Simulation summary

crystal; system; theory; remark; furthest extent of the film's oxygen beyond its last cation layer towards the electrode [angstrom]
orthorhombic (Pca2_1) HfO2(111) ferroelectric capacitor with Ru(0001) electrodes at zero bias; 6 cation planes thick, hcp Ru strained to fit the film, abrupt single-domain model, polarization counted from cubic fluorite, with 1/2 F added for each outermost cation at its top interface, polarized away from the top interface, at the interface that the polarization points away from; r²SCAN+rVV10; not checked against measurements; 2.02
a shorted capacitor of polar (Pca21) Hf0.5Zr0.5O2 (001) between RuAl(110) electrodes; 8 cation planes thick, ordered alloy, CsCl-type RuAl strained to fit the film, abrupt single-domain model, polarization counted from cubic fluorite, with 1/2 O added and 1/2 H added for each outermost cation at its top interface, polarized away from the top interface, at the interface that the polarization points away from; r²SCAN+rVV10; not checked against measurements; 1.77